Computed values

MgCd (P4/mmm), on the lattice of PdCd
functional: AM05
remark: doubtful
Fermi velocity averaged over the Fermi surface: 12.30 10⁵ m/s

VZn (P2$_{1}$/m)
functional: HSE
remark: doubtful
Fermi velocity averaged over the Fermi surface: 3.300 10⁵ m/s

MgScIrPt (F$\bar{4}$3m)
functional: SCAN+rVV10
Fermi velocity averaged over the Fermi surface: 4.724 10⁵ m/s

LiCu$_{3}$ (Pm$\bar{3}$m)
functional: rev-vdW-DF2
remark: doubtful
Fermi velocity averaged over the Fermi surface: 7.437 10⁵ m/s

Ba$_{2}$IrCu (R3m), external pressure of 0.5 GPa
functional: GGA-PBEsol
remark: doubtful
Fermi velocity averaged over the Fermi surface: 2.807 10⁵ m/s

Ru$_{2}$InSn (P4/mmm)
functional: HSE
remark: doubtful
Fermi velocity averaged over the Fermi surface: 9.275 10⁵ m/s

L12 PtPd$_{3}$ (Pm$\bar{3}$m), under biaxial strain of -3% in the (001) plane
functional: HSE
remark: doubtful
Fermi velocity averaged over the Fermi surface: 3.397 10⁵ m/s

AgLa2Y (I-4m2)
functional: HISS
Fermi velocity averaged over the Fermi surface: 2.588 10⁵ m/s